First-principles data

In₂Sb₂SeTe₅ (space group Cm), neutral Te vacancy (site 3 of 5), 30 atoms per supercell by HSE06+D3(BJ) → D(E) averaged from about 0.4 eV below to about 0.4 eV above EF 0.092 states/eV per atom